Computed values

With r²SCAN+rVV10, we obtain for cubic AgIn5Te8 (F-43m, #216) a 4d-projected local density of states at the Fermi level per eV per silver atom of 0.037, a 5s-projected local density of states at the Fermi level per eV per indium atom of 0.001, a 5p-projected local density of states at the Fermi level per eV per indium atom of 0.002, a 5s-projected local density of states at the Fermi level per eV per tellurium atom of 0.00 and a 5p-projected local density of states at the Fermi level per eV per tellurium atom of 0.067.

With DFT-HSE06, we obtain for β-SbO2 (C2/c, #15) a theoretical E_g of 3.51 eV. In the lab, SbO2 (phase not stated) shows an optical gap of 2.95 eV (UV spectroscopy).

With DFT-r2SCAN, we obtain for hexagonal Er3CuGeS7 (P63, #173) a ratio of bulk modulus to shear modulus of 2.00, a longitudinal speed of sound of 4.35 km s⁻¹, a shear wave velocity of 2.38 km s⁻¹, a mean sound velocity v_m of 2.66 km s⁻¹, a Debye temperature of 291 K and a minimum lattice thermal conductivity of 0.69 W/(m·K).

With DFT-r2SCAN, we obtain for NiPd5S (P4/mmm) an atomic volume of 14.8 Å^3/atom.